Fd-3m La2Hf2O7(110) on F-43m AlP(110) | r2SCAN+rVV10 | work of separation 1.18 J/m² | shortest distance across 1.78 Å | interface dipole -1.77 eV
film of Pd3Sn(111) on TaSb2(10-1) | r2SCAN+rVV10 | work of separation 1.69 J/m² | shortest distance across 2.53 Å | contact potential -0.05 eV
film of Au(110) on FeSi2(110) | r2SCAN+rVV10 (remark: this method failed a lab check: work of separation) | work of separation 2.70 J/m²
TiAl(101) on Mg-ended KMgF3(001) (cubic perovskite structure) | r2SCAN+rVV10 (remark: this method failed a lab check: a work of adhesion's change between two substrates) | work of separation 0.60 J/m² | work of adhesion (at most twice the metal's surface energy) 0.60 J/m² | contact angle 135 degrees